{"compound": "orthorhombic BaSrSn₂Se₆", "space_group": "#38", "method": "mTASK", "DOS within ~0.2 eV of EF [states/eV per atom]": 0.159}